Computed values

Calculations on Hf₀.₅Zr₀.₅O₂ + 6.25 at.% Ga (cation basis), orthorhombic Pbca, antipolar, with 1.56% of O sites empty to balance the dopant charge (clamped to the polar phase's (111) plane at +3% biaxial strain, in its own lowest orientation, one quasi-random Hf15Zr15Ga2O63 cell) with r²SCAN (remark: not checked against measurements) yield an energy relative to the monoclinic film of 51.8 meV per formula unit.